Computed values

- an extra Cu atom in amorphous GeSe, charge +1, mean over cells: DD-PBE0 on r²SCAN geometries (remark: not checked against measurements; a learned potential made the glass) barrier to migrate 10 Å from its lowest site 0.65 eV
- reduced-density amorphous InGaZnO4 (ρ = 5.24 g cm⁻³), Ga atom (bonded to 5 O; 2.90 Å from the defect) at an O vacancy holding two H (charge +2; as one H on metal and a hydroxyl; the missing O was bonded to 2 In and 2 Zn; nearest metals In at 2.0 Å, In at 2.2 Å, Zn at 2.2 Å, Zn at 2.3 Å and Ga at 3.4 Å): LAK on r²SCAN geometries (remark: such values missed their lab check; a learned potential made the glass) quadrupole coupling C_Q of ⁷¹Ga -17.4 MHz
- MoF6 on clean Co(0001), coverage 1.19 × 10¹⁴ cm⁻², molecular state: rev-vdW-DF2 (remark: the same calculation in r2SCAN+rVV10 missed its lab check; at best metastable, as a reacted form is lower in r2SCAN+rVV10) adsorption energy (negative if bound) -1.23 eV
- the gas-phase dissociative electron attachment e⁻ + InMe(OEt) → In(OEt) + CH3⁻: PBE0-D3(BJ)//ωB97X-D3(BJ) (remark: not checked against measurements) thermochemical threshold energy at 0 K 0.75 eV
- Si(100)-(2×1), with one H on each dimer atom, etch step (*O)(*Si)(*SiH)SiH + HCl(g) → (*Si)(*SiH)SiHCl + *OH (HCl breaking the Si-O back bond; O inserted in one of its back bonds), 1.18 nm² cell: HSE06-D3(BJ)//r²SCAN+rVV10 with a ωB97M-V cluster correction (remark: not checked against measurements) adsorption energy before reaction (negative if bound) -0.30 eV, reaction energy (from the separated reactants to the product) 0.51 eV
- gas-phase dissociative ionization e⁻ + ZrEtCl2 → ZrCl2⁺ + C2H5 + 2 e⁻: ωB97M-V//ωB97X-D3(BJ) (remark: not checked against measurements) thermochemical threshold energy at 0 K 10.20 eV
- a-SiO2 (4.1 OH/nm²), reaction [C4H7O2]* + Hf(NMe2)4 → NMe2* + [C4H7O2]Hf(NMe2)3 (Hf(NMe2)4 = tetrakis(dimethylamido)hafnium) at a full inhibitor layer of butanoic acid (bound by nPrCOOH + OH* → C4H7O2* + H2O; 3.4 per nm²), supercell area of 1.45 nm²: ωB97M-V//r²SCAN+rVV10 (remark: not checked against measurements; an unconfirmed saddle; one patch of a glass that a learned potential made; the slab has a lower form) transition-state energy (relative to the separated reactants) 0.40 eV, activation barrier (from the adsorbed state) 1.37 eV
- the aqueous cleavage of the Si-Si bond of Si(SiH3)(OH)2-SiH3 (a cluster model of silicon) by H2F3⁻, 3 further explicit waters, etchant at 1 mol/L, associative path: ωB97M-V/SMD//B3LYP-D4 (remark: this method missed its lab check) gas-phase electronic part of the Gibbs energy barrier at 25 °C -86.3 kJ/mol, continuum solvation part of the Gibbs energy barrier at 25 °C 74.8 kJ/mol, zero-point part of the Gibbs energy barrier at 25 °C 4.6 kJ/mol, thermal enthalpy part of the Gibbs energy barrier at 25 °C -1.1 kJ/mol, entropic (-TΔS) part of the Gibbs energy barrier at 25 °C 56.4 kJ/mol
- silicon adatom on a free-standing trigonal-prismatic (2H) WS2 monolayer: HSE06 hybrid DFT (remark: not checked against measurements) formation energy when neutral (from diamond-structure Si) 3.61 eV
- initially bare GaN(10-10), after adsorbing 9.1 HF per nm², removal of one surface atom as GaF3(g), 0.99 nm² cell: r²SCAN+rVV10 (remark: not checked against measurements; a rebuilt layer, which a real surface needn't reach; an upper bound) removal energy (at the easiest site found, with any ligands taken from the surface) 3.74 eV
- aqueous cleavage of the Si-C bond of Si(OH)3-C≡CH (a cluster model of a low-k film, as made or after a plasma) by HF2⁻, 3 additional explicit water molecules, 1 M etchant, associative mechanism: DLPNO-CCSD(T)/CBS//B3LYP-D4 plus ωB97M-V/SMD solvation (remark: this method missed its lab check) Gibbs energy of the product complex relative to the separated reactants (25 °C) -60.6 kJ/mol
- Σ21 coincidence site lattice (541)[-111] symmetric tilt boundary in face-centred cubic Cu: DFT (PBEsol) (remark: the same calculation in r2SCAN missed its lab check) grain boundary energy 0.896 J/m²